DFT (LDA) predicts that Sb3AsSe3 (No. 160) (+2.4% strain along the [1-100] axis, no transverse cell relaxation) (remark: doubtful) has an electron effective mass of 1.61 m_0. DFT-PBE predicts that M'-type LuTaO4 (+2% strain applied along the [010] axis) (remark: doubtful) has an electron effective mass of 2.02 m_0. PBE+D3(BJ) gives InAuP2O6 (C2) an electron effective mass of 1.16 m_0. GLLB-SC gives CsCdBr3 (Pm-3m) (on the lattice of CsPbBr3) an electron effective mass of 0.20 m_0. PBEsol+D3(BJ) gives Al4PAs3 (Pmm2) (-2.4% biaxial strain in the (001) plane) an electron effective mass of 0.30 m_0. When unstrained ZnS (hexagonal (C6v)) is measured, the electron mass is 0.28 m_e (single crystal). PW91 gives 10H-ZnS ((0001) in-plane biaxial strain of +1.5%) an electron effective mass of 0.17 m_0. rev-vdW-DF2 predicts that InYAl2N4 (No. 111) has an electron effective mass of 0.21 m_0. WC gives NaLiS2 (No. 156) ((0001) in-plane biaxial strain of +0.75%) an electron effective mass of 0.53 m_0. DFT-PBE gives TaSbO5 (No. 107) an electron effective mass of 0.92 m_0. r2SCAN+D3(BJ)-ATM gives TiSiC2 (No. 160) (-1.6% strain applied along the [0001] axis) (remark: doubtful) an electron effective mass of 0.70 m_0. DFT-PBEsol gives MgCdZnO3 (No. 156) ((11-20) in-plane biaxial strain of +1%) an electron effective mass of 0.19 m_0. DFT (LDA) predicts that GaAl2BN4 (No. 156) has an electron effective mass of 0.33 m_0. DFT (LDA) predicts that K2CdF2Cl2 (No. 123) has an electron effective mass of 0.42 m_0. DFT-PBEsol predicts that Sr2Ca2Bi2O (No. 44) has an electron effective mass of 0.20 m_0. As measured, SiO2 (amorphous) has an electron mass of 0.5 m_e (film, tunnelling effective mass, thermally grown thin oxide, Fowler-Nordheim tunnelling). PBEsol+D3(BJ) gives α-quartz SiO2 an electron effective mass of 0.83 m_0. DFT-PBEsol predicts that Ba3Sn2As4 (No. 14) (+2.4% strain applied along the [001] axis) has an electron effective mass of 0.55 m_0.